{"compound": "Zr4S3OH4Br4", "space_group": "R3m", "method": "HSE06+D3", "atomic volume [Å³/atom]": 18}
{"compound": "In5AlAs3Sb3", "space_group": "Pm", "system": "neutral In vacancy (site 1 of 5), 24-atom cell, from the pure elements", "method": "r2SCAN", "remark": "doubtful", "defect formation enthalpy ΔH_f [eV]": 2.9}
{"compound": "Fe2Ir3Zn", "space_group": "P4/mmm", "method": "r2SCAN", "magnetic moment per atom [μB per atom]": 1.0}
{"compound": "tetragonal Zr3Fe(110) surface", "space_group": "P4/mmm, #123", "system": "t_film = 4.5 Å", "method": "PBEsol", "calculated energy band gap [eV]": 0.0}